Calculated properties

PBEsol on HSE06 geometries run on wurtzite AlN (P63mc), Mg on Al's site, charge 0, spin 1/2, about C3v symmetry, nucleus: Al with 4 N at 1.89 to 1.90 Å, 2.87 Å from the atom with the most spin finished: ²⁷Al nuclear quadrupole coupling constant (NQCC) = 1.53 MHz, spin density integrated over the atom's Voronoi cell = -0.002 electrons
hybrid DFT (HSE06) run on alpha-Al2O3 (R-3c), In on Al's site, charge +1, spin 1/2, about C1 symmetry, nucleus: Al with 6 O at 1.82 to 1.96 Å, 1.95 Å from the atom with the most spin (remark: the sign means little, as η is near 1) finished: ²⁷Al nuclear quadrupole coupling constant (NQCC) = 4.00 MHz, quadrupolar asymmetry parameter η_Q = 0.97